DFT results

r²SCAN predicts that hexagonal Na3Si5B3O16 (P6_3, #173) (element: Na) has a binding energy of the most weakly bound Na atom of 5.38 eV, a voltage to remove the most loosely bound sodium atom of 5.38 V, a partial atomic volume of the most easily extracted sodium atom of -2.4 Å^3, a change in total magnetization of the cell upon extraction of one sodium atom of 1 μB and a V_onset for Na extraction of 5.38 V.